Al2 As3 Ga1 (100) in I-4m2, 4.0 Å slab / DFT-HSE06 / calculated energy band gap: 2.50 eV